r2SCAN+rVV10 gives monoclinic NiCoTe4 in P2/m, No. 10 a Ni 3d orbital occupancy per atom of 8.8, a nickel 3d band centre (filled states only, Fermi level at zero) of -2.54 eV, a Co 3d orbital occupancy per atom of 8.0, a cobalt 3d band centre (filled states only, Fermi level at zero) of -1.77 eV, a Te 5s orbital occupancy per atom of 1.9 and a tellurium 5s band centre (filled states only, Fermi level at zero) of -11.68 eV.
r2SCAN meta-GGA predicts that CuMnCr4S8 in F-43m has a Cu 3d orbital occupancy per atom of 9.6, a copper 3d band centre (filled states only, Fermi level at zero) of -2.03 eV, a Mn 3d orbital occupancy per atom of 5.2, a manganese 3d band centre (filled states only, Fermi level at zero) of -3.25 eV, a Cr 3d orbital occupancy per atom of 4.7 and a chromium 3d band centre (filled states only, Fermi level at zero) of -2.35 eV.
r2SCAN+U gives quadruple perovskite YCu3Mn4O12 an Y 4d orbital occupancy per atom of 1.1, an yttrium 4d band centre (filled states only, Fermi level at zero) of -4.31 eV, a Cu 3d orbital occupancy per atom of 9.2, a copper 3d band centre (filled states only, Fermi level at zero) of -4.29 eV, a Mn 3d orbital occupancy per atom of 4.8 and a manganese 3d band centre (filled states only, Fermi level at zero) of -5.03 eV.
r2SCAN meta-GGA gives Ti2TaAlC2 in P63/mmc a Ti 3d orbital occupancy per atom of 2.8, a titanium 3d band centre (filled states only, Fermi level at zero) of -2.58 eV, a Ta 5d orbital occupancy per atom of 3.8, an Al 3p orbital occupancy per atom of 2.3, an aluminum 3p band centre (filled states only, Fermi level at zero) of -2.57 eV and a C 2p orbital occupancy per atom of 3.3.
r2SCAN meta-GGA gives tetragonal Nb2Rh9Cu in P4/mmm, No. 123 a Nb 4d orbital occupancy per atom of 4.0, a niobium 4d band centre (filled states only, Fermi level at zero) of -3.23 eV, a Rh 4d orbital occupancy per atom of 8.2, a rhodium 4d band centre (filled states only, Fermi level at zero) of -2.90 eV, a Cu 3d orbital occupancy per atom of 9.7 and a copper 3d band centre (filled states only, Fermi level at zero) of -2.57 eV.
r2SCAN meta-GGA gives Al2SnO4F2 in Pnma an Al 3p orbital occupancy per atom of 0.6, a band center ε_3p − E_VBM of occupied Al states of -3.89 eV, a Sn 5s orbital occupancy per atom of 0.6, a band center ε_5s − E_VBM of occupied Sn states of -6.14 eV, a Sn 5p orbital occupancy per atom of 0.9 and a band center ε_5p − E_VBM of occupied Sn states of -3.42 eV.
r2SCAN meta-GGA predicts that PrOs2Si2 in I4/mmm has a Pr 5d orbital occupancy per atom of 2.2, a praseodymium 5d band centre (filled states only, Fermi level at zero) of -2.83 eV, an Os 5d orbital occupancy per atom of 7.2, an osmium 5d band centre (filled states only, Fermi level at zero) of -2.63 eV, a Si 3p orbital occupancy per atom of 2.8 and a silicon 3p band centre (filled states only, Fermi level at zero) of -3.78 eV.
r2SCAN meta-GGA predicts that HfZrNi10 in Pmmm has a Hf 5d orbital occupancy per atom of 3.0, a hafnium 5d band centre (filled states only, Fermi level at zero) of -3.01 eV, a Zr 4d orbital occupancy per atom of 3.1, a zirconium 4d band centre (filled states only, Fermi level at zero) of -2.87 eV, a Ni 3d orbital occupancy per atom of 8.8 and a nickel 3d band centre (filled states only, Fermi level at zero) of -2.22 eV.
r2SCAN meta-GGA predicts that hexagonal BiSc4N3 in P6_3/mmc, No. 194 has a Bi 6s orbital occupancy per atom of 1.7, a bismuth 6s band centre (filled states only, Fermi level at zero) of -12.00 eV, a Bi 6p orbital occupancy per atom of 3.4, a bismuth 6p band centre (filled states only, Fermi level at zero) of -3.83 eV, a Sc 3d orbital occupancy per atom of 1.6 and a scandium 3d band centre (filled states only, Fermi level at zero) of -3.54 eV.
r2SCAN+rVV10 predicts that triclinic C6H14ClGdN10O7 in P-1, No. 2 has a Gd 5d orbital occupancy per atom of 1.1, a band center ε_5d − E_VBM of occupied Gd states of -4.20 eV, a Gd 4f orbital occupancy per atom of 7.0, a band center ε_4f − E_VBM of occupied Gd states of -2.91 eV, a C 2p orbital occupancy per atom of 2.2 and a band center ε_2p − E_VBM of occupied C states of -6.10 eV.
r2SCAN+rVV10 gives AsSF in P21/m an As 4s orbital occupancy per atom of 1.7, a band center ε_4s − E_VBM of occupied As states of -9.21 eV, an As 4p orbital occupancy per atom of 2.0, a band center ε_4p − E_VBM of occupied As states of -3.65 eV, a S 3p orbital occupancy per atom of 4.2 and a band center ε_3p − E_VBM of occupied S states of -2.27 eV.
r2SCAN+rVV10 gives triclinic C12H4F4I2N2 in P-1, No. 2 a C 2p orbital occupancy per atom of 2.5, a band center ε_2p − E_VBM of occupied C states of -5.45 eV, a H 1s orbital occupancy per atom of 0.7, a band center ε_1s − E_VBM of occupied H states of -6.35 eV, a N 2p orbital occupancy per atom of 3.5 and a band center ε_2p − E_VBM of occupied N states of -3.92 eV.
r2SCAN meta-GGA gives La2Pt5Ga4 in Fmmm a Ga 4s orbital occupancy per atom of 1.2, a gallium 4s band centre (filled states only, Fermi level at zero) of -7.27 eV, a Ga 4p orbital occupancy per atom of 2.2 and a gallium 4p band centre (filled states only, Fermi level at zero) of -3.76 eV.
r2SCAN meta-GGA predicts that rhombohedral BaPdAg2In4 in R-3m, No. 166 has a Ba 5p orbital occupancy per atom of 5.9, a barium 5p band centre (filled states only, Fermi level at zero) of -14.08 eV, a Pd 4d orbital occupancy per atom of 9.4, a palladium 4d band centre (filled states only, Fermi level at zero) of -3.20 eV, an Ag 4d orbital occupancy per atom of 9.8 and a silver 4d band centre (filled states only, Fermi level at zero) of -5.32 eV.
r2SCAN+rVV10 gives rhombohedral Ba8RhP3Cl4 in R-3m, No. 166 a Ba 5p orbital occupancy per atom of 6.0, a band center ε_5p − E_VBM of occupied Ba states of -12.81 eV, a Rh 4d orbital occupancy per atom of 9.1, a band center ε_4d − E_VBM of occupied Rh states of -0.53 eV, a P 3p orbital occupancy per atom of 5.0 and a band center ε_3p − E_VBM of occupied P states of -0.46 eV.
r2SCAN+rVV10 gives monoclinic IrBrCl3 in Cc, No. 9 an Ir 5d orbital occupancy per atom of 7.2, an iridium 5d band centre (filled states only, Fermi level at zero) of -3.22 eV, a Br 4p orbital occupancy per atom of 5.1, a bromine 4p band centre (filled states only, Fermi level at zero) of -2.31 eV, a Cl 3p orbital occupancy per atom of 5.2 and a chlorine 3p band centre (filled states only, Fermi level at zero) of -3.48 eV.